[LDA] hexagonal MoVS4 (space group P-6m2), +1% biaxial strain parallel to (0001): average DOS within approximately ±0.2 eV of the Fermi level = 0.481 states/eV per atom, near-EF spin polarization = -20.48 %, largest local magnetic moment (spin contribution) = 0.356 μ_B
[PBEsol] MgGdGa (space group P-62m) (remark: doubtful): average DOS within approximately ±0.2 eV of the Fermi level = 0.260 states/eV per atom, near-EF spin polarization = 5.85 %
[AM05] Hf3B2 (space group P63/mmc): average DOS within approximately ±0.2 eV of the Fermi level = 0.653 states/eV per atom
[PBE] orthorhombic ordered Zr0.5Ti0.5TaSi2 (space group Pmm2), +1.5% strain applied along the [010] axis: average DOS within approximately ±0.2 eV of the Fermi level = 0.553 states/eV per atom, E_strain = 1.360 meV per atom, uniaxial stress σ (positive in tension) = 1.538 GPa
[LDA] ReMoS4, sheet: average DOS within approximately ±0.2 eV of the Fermi level = 0.482 states/eV per atom
[PBEsol] AuHg3 (space group Pm-3n) (remark: doubtful): average DOS within approximately ±0.2 eV of the Fermi level = 0.309 states/eV per atom
[LDA] orthorhombic In3NSb2 (space group Immm): average DOS within approximately ±0.2 eV of the Fermi level = 0.341 states/eV per atom
[PBEsol] Ni3Al4 (space group C2/m), +2% uniaxial strain along [010]: average DOS within approximately ±0.2 eV of the Fermi level = 0.500 states/eV per atom, E_strain = 1.618 meV per atom, uniaxial stress σ (positive in tension) = 2.002 GPa
[LDA] hcp K (space group P63/mmc): average DOS within approximately ±0.2 eV of the Fermi level = 0.766 states/eV per atom, ⟨vF⟩ = 7.733 10⁵ m/s
[LDA] MoReSe4, 2D slab, +1% in-plane biaxial strain: average DOS within approximately ±0.2 eV of the Fermi level = 0.442 states/eV per atom, E_strain = 1.971 meV per atom, avg. in-plane σ2D (tension > 0) = 1.177 N/m
[LDA] fluorite PrO2 (space group Fm-3m), at 12 GPa: average DOS within approximately ±0.2 eV of the Fermi level = 2.568 states/eV per atom, ⟨vF⟩ = 0.445 10⁵ m/s, near-EF spin polarization = 100 %, largest local magnetic moment (spin contribution) = 1.105 μ_B; vs experiment: PrO2 (Fm-3m) at ambient pressure: ordered moment 0.6 μB (for Pr, low temperature, approximate value)
[LDA] tetragonal Mn6PtNiN2 (space group P4/mmm), +1.2% biaxial strain parallel to (001): average DOS within approximately ±0.2 eV of the Fermi level = 1.191 states/eV per atom, E_strain = 6.469 meV per atom, mean in-plane stress σ∥ (positive = tensile) = 8.567 GPa
[r2SCAN] orthorhombic NbMoC2 (space group Pmm2), +0.5% biaxial strain parallel to (001): average DOS within approximately ±0.2 eV of the Fermi level = 0.615 states/eV per atom, ⟨vF⟩ = 3.703 10⁵ m/s, E_strain = 1.209 meV per atom, mean in-plane stress σ∥ (positive = tensile) = 3.377 GPa
[PBEsol] monoclinic TaVH (space group Cm): average DOS within approximately ±0.2 eV of the Fermi level = 0.622 states/eV per atom, ⟨vF⟩ = 4.464 10⁵ m/s
[RPBE] Ni2In2SnSb (space group P-4m2), on the lattice of Au2In2SnSb: average DOS within approximately ±0.2 eV of the Fermi level = 0.673 states/eV per atom
[optB88-vdW] 1T-GeSe2, lattice parameters set to SnSe2 values (remark: doubtful): average DOS within approximately ±0.2 eV of the Fermi level = 0.378 states/eV per atom